{"compound": "CGaMo₂ MAX phase", "space_group": "P6₃/mmc, #194", "method": "PBEsol", "enthalpy of formation [eV per atom]": -0.20}
{"compound": "Zr2N", "space_group": "P-3m1", "method": "HSE06", "enthalpy of formation [eV per atom]": -1.31}
{"compound": "strontium calcium magnesium oxide (Sr₂CaMgO₄)", "space_group": "Cmmm, #65", "method": "PBEsol", "enthalpy of formation [eV per atom]": -2.67}
{"compound": "TiMo2SiC4", "space_group": "P3m1", "method": "HSE06", "enthalpy of formation [eV per atom]": 0.18}
{"compound": "Hg₃Se₄Te₂Zn₃", "space_group": "Cm, #8", "method": "LDA", "remark": "doubtful: it includes the strain energy of another functional's geometry", "enthalpy of formation [eV per atom]": -0.32}
{"compound": "yttrium copper boride (YCu₃B₂)", "space_group": "P6/mmm, #191", "method": "r2SCAN+SOC", "enthalpy of formation [eV per atom]": 0.01}
{"compound": "ordered Ge₀.₇Si₀.₃", "space_group": "R3m, #160", "method": "BEEF-vdW", "enthalpy of formation [eV per atom]": 0.03}
{"compound": "lanthanum silver oxide (LaAgO₃)", "space_group": "R3̄c, #167", "method": "PBEsol", "enthalpy of formation [eV per atom]": -1.75}
{"compound": "FLi₃O₄S", "space_group": "P4̄3m, #215", "method": "SevenNet-l3i5 (machine-learned potential)", "enthalpy of formation [eV per atom]": -2.05}
{"compound": "ordered Sr₀.₅Ca₀.₅Mg₂GaSn", "space_group": "Amm2, #38", "method": "PET-MAD-S 1.6 (machine-learned potential)", "enthalpy of formation [eV per atom]": -0.44}
{"compound": "magnesium silver iodide (MgAgI₃)", "space_group": "R3̄, #148", "method": "PBEsol", "enthalpy of formation [eV per atom]": -0.89}
{"compound": "sodium magnesium tin bromide (Na₂MgSnBr₆)", "space_group": "R3, #146", "method": "vdW-DF", "enthalpy of formation [eV per atom]": -1.65}
{"compound": "Mg₂OTe₃", "space_group": "P2₁, #4", "method": "PBEsol", "enthalpy of formation [eV per atom]": -0.97}
{"compound": "Hg8S6TeSe", "space_group": "Pm", "method": "PBEsol", "enthalpy of formation [eV per atom]": -0.18}
{"compound": "barium platinum oxide (Ba₃PtO₄)", "space_group": "I4/mmm, #139", "method": "r2SCAN+rVV10", "enthalpy of formation [eV per atom]": -2.35}
{"compound": "magnesium tin telluride (Mg₄SnTe₅)", "space_group": "I4/mmm, #139", "method": "HSE06", "enthalpy of formation [eV per atom]": -0.81}
{"compound": "lead germanide (Pb₂Ge₃)", "space_group": "R3m, #160", "method": "PBEsol", "enthalpy of formation [eV per atom]": 0.25}
{"compound": "Zn2SnGeAs4", "space_group": "I-4", "method": "optB86b-vdW", "remark": "doubtful: it includes the strain energy of another functional's geometry", "enthalpy of formation [eV per atom]": -0.13}
{"compound": "Ag-Ga-Al compound Ag₂GaAl₂", "space_group": "P3̄m1, #164", "method": "r2SCAN+D3(BJ)", "enthalpy of formation [eV per atom]": 0.11}
{"compound": "yttrium silver oxide (YAgO₂)", "space_group": "C2/m, #12", "method": "r2SCAN", "enthalpy of formation [eV per atom]": -2.49}
{"compound": "Pt6Ag2B", "space_group": "Fm-3m", "method": "HSE06", "remark": "doubtful: it includes the strain energy of another functional's geometry", "enthalpy of formation [eV per atom]": -0.17}
{"compound": "HI₂Y", "space_group": "P6₃/mmc, #194", "method": "rVV10", "enthalpy of formation [eV per atom]": -1.48}
{"compound": "Ta2Al3Si", "space_group": "Fmmm", "method": "HSE06", "enthalpy of formation [eV per atom]": -0.05}
{"compound": "Y2ZnIn", "space_group": "Amm2", "method": "HSE06", "enthalpy of formation [eV per atom]": -0.48}
{"compound": "CaMgSi", "space_group": "P4/nmm", "method": "r2SCAN", "enthalpy of formation [eV per atom]": -0.48}
{"compound": "CsTl2InBr4", "space_group": "P2/m", "method": "LDA", "remark": "doubtful: it includes the strain energy of another functional's geometry", "enthalpy of formation [eV per atom]": -1.21}
{"compound": "ReS₂Se₄Sn₂", "space_group": "P3m1, #156", "method": "HSE06", "remark": "doubtful: it includes the strain energy of another functional's geometry", "enthalpy of formation [eV per atom]": -0.17}
{"compound": "In-Sc-Zr compound InSc₂Zr", "space_group": "P4/mmm, #123", "method": "r2SCAN+SOC", "remark": "doubtful: it includes the strain energy of another functional's geometry", "enthalpy of formation [eV per atom]": -0.31}
{"compound": "potassium lead tin phosphide (K₂PbSnP₂)", "space_group": "P3m1, #156", "method": "r2SCAN", "enthalpy of formation [eV per atom]": -0.43}
{"compound": "Fr2RbBiH2F4", "space_group": "I4/mmm", "method": "HSE06", "enthalpy of formation [eV per atom]": -1.72}
{"compound": "TiNbN2", "space_group": "Pmma", "method": "PBEsol", "enthalpy of formation [eV per atom]": -1.57}
{"compound": "potassium tin selenide (KSnSe₃)", "space_group": "P1̄, #2", "method": "r2SCAN", "enthalpy of formation [eV per atom]": -0.76}